Simulation summary

At the ωB97X-V level, the product complex of the gas-phase ligand exchange MoHCl4 + AlH3 → MoH2Cl3 + AlH2Cl (doublet) shows an Al-Cl bond distance (bond that forms during the reaction) of 2.10 Å and a Mayer bond order (MBO) of the Al–Cl bond created during the reaction of 1.17.
At the B3LYP-D4/C-PCM level, the intermediate (INT) along the aqueous-phase pathway for Al–O bond breaking by Cl⁻ in the Al(OH)2(H2O)-OAl(OH)2(H2O) cluster model of Al2O3 (3 further explicit waters, etchant at 1 mol/L, a path on which the metal first binds the new group; at this point: with the bond whole and a new group other than water on the metal) shows a new Al–Cl bond length of 2.440 Å and a ∠(new ligand–central atom–leaving group) of 86 degrees.
According to ωB97X-D3(BJ), the pre-reaction complex of the gas-phase ligand exchange Sc(CH3)2Cl + Al(CH3)3 → Sc(CH3)3 + Al(CH3)2Cl (spin multiplicity 1) has an Al-Cl bond distance (bond that forms during the reaction) of 4.60 Å and a Mayer bond order (MBO) of the Al–Cl bond created during the reaction of 0.00.
According to ωB97X-D3(BJ), the post-reactive complex for Mo(CH3)3Cl2 + Al(CH3)3 → Mo(CH3)4Cl + Al(CH3)2Cl (ligand exchange, gas phase) (doublet state) has an Al-Cl bond distance (bond that forms during the reaction) of 2.27 Å and a Mayer bond order (MBO) of the Al–Cl bond created during the reaction of 0.63.
At the ωB97X-D3(BJ) level, the pre-reaction complex of the gas-phase ligand exchange WH2(O)Cl2 + AlH3 → WH3(O)Cl + AlH2Cl (spin multiplicity 1) shows an Al-Cl bond distance (bond that forms during the reaction) of 4.20 Å and a Mayer bond order (MBO) of the Al–Cl bond created during the reaction of 0.00.
According to ωB97X-D3(BJ), the pre-reaction complex of the gas-phase ligand exchange WO2Cl2 + Al(C2H5)3 → WO2(C2H5)Cl + Al(C2H5)2Cl (spin multiplicity 1) has an Al-Cl bond distance (bond that forms during the reaction) of 3.92 Å and a Mayer bond order (MBO) of the Al–Cl bond created during the reaction of 0.00.